{"compound": "GaAlB2N4", "space_group": "R3m, No. 160", "system": "P = 5 GPa", "method": "r²SCAN+rVV10", "calculated smallest direct gap [eV]": 4.131}
{"compound": "Cd2SiS4", "space_group": "I-42m, No. 121", "method": "r²SCAN+SOC", "calculated smallest direct gap [eV]": 3.058}
{"compound": "BAl3P2As2", "space_group": "Pmm2, No. 25", "method": "WC", "calculated smallest direct gap [eV]": 0.699}
{"compound": "BaGeP2", "space_group": "I-42d, No. 122", "method": "evGW0@r²SCAN", "calculated smallest direct gap [eV]": 1.447}
{"compound": "Rb2Zn2PAs", "space_group": "P-6m2, No. 187", "method": "DFT-HSE06", "calculated smallest direct gap [eV]": 1.144}
{"compound": "OsRuSb4", "space_group": "P2/m", "method": "DFT-r2SCAN", "calculated smallest direct gap [eV]": 0.697}
{"compound": "Na2HgBr2I2", "space_group": "P1, No. 1", "method": "evGW@r²SCAN", "calculated smallest direct gap [eV]": 5.454}
{"compound": "Ag2CdGeS4", "space_group": "I-42m, No. 121", "system": "-2% [100] uniaxial strain", "method": "DFT (LDA)", "calculated smallest direct gap [eV]": 0.375, "experiment": "unstrained Ag2CdGeS4 (orthorhombic, Pna2_1, Pna21): band gap = 2.32 eV"}
{"compound": "SnGe2Br6", "space_group": "C2/m, No. 12", "method": "optB88-vdW", "calculated smallest direct gap [eV]": 1.962}
{"compound": "aluminium telluride (Al2Te3)", "space_group": "Imm2, No. 44", "method": "PBE0", "calculated smallest direct gap [eV]": 2.482, "experiment": "Al2Te3 (wurtzite, P63mc): optical gap = 2.2 eV (300 K)"}
{"compound": "Ga7NAs6", "space_group": "R3, No. 146", "method": "DFT-HSE06", "calculated smallest direct gap [eV]": 1.126}
{"compound": "ScInN2", "space_group": "P4/nmm, No. 129", "method": "LDA (VWN)", "calculated smallest direct gap [eV]": 0.522}